formula, case, theory, remark, result
O-vacancy–H complex near the interface of Al-doped HfO₂/SiO₂ on Si(001), "0.5 Å into the amorphous SiO2 from interface 2, the first interface of SiO2 with HfO2", HSE06, one site in one model; not checked against measurements, "H binding energy at fixed charge state q = 0 (free-atom reference, positive = bound) 0.78 eV"
adsorbate-free Al (111) facet, "surface Al atom (bonded to 9 Al, and to O of the adsorbate; level with the adsorbate-free surface's top heavy atom; one of 4 alike) beside the adsorbed product of the step O2 → O* + O* (O2 dissociates at its O-O bond), areal coverage of 0.91 per square nanometer", r2SCAN on r2SCAN+rVV10 geometries, the product may have lower forms, ground-state partial charge on Al from Bader analysis 0.64 e; Bader charge of Al with the core hole (hole charge included) -0.62 e; initial-state ΔBE(Al 2p3/2) range across like atoms (max − min) 0.09 eV